Formula	Symmetry	Method	Formation energy [eV/atom]
Rb2PdF2IBr	Pm	GGA-PBEsol	-1.66